DFT results

Within r2SCAN+rVV10, the (100) surface of In4Se (I4/m) (ending in half a plane of Se over In) is found to have a direction-averaged surface stress (tensile positive) of 0.3 N/m.

Within r2SCAN+rVV10, the (110) surface of Ba3ZrS5 (I4/mcm) (ending in half a plane of Ba2S2 over BaS2) is found to have a direction-averaged surface stress (tensile positive) of -0.1 N/m.